## amorphous InGaZnO4 (a-InGaZnO4), Zn atom (neighbours O at 1.89, 1.99, 2.01 and 2.02 Å; nearest metal Zn at 2.86 Å; 6.54 Å from the defect) at an O vacancy holding one H (charge 0; as H on metal; the missing O was bonded to 2 In and 1 Ga; nearest metals Ga at 2.1 Å, Ga at 2.3 Å, In at 2.5 Å, In at 2.7 Å and In at 3.4 Å)
LAK on r2SCAN geometries results
remark: a learned potential made the glass; it may ionize in a larger cell; this form is never the stable one in HSE06
net s spin on the atom (in its PAW sphere): 0.007 electrons
net p spin on the atom (in its PAW sphere): 0.004 electrons
net d spin on the atom (in its PAW sphere): 0.000 electrons